Crystal	Symmetry	Functional	Remark	Highest zone-center phonon [cm-1]
L10 NiFe	P4/mmm	GGA-PBEsol	without LO-TO splitting	301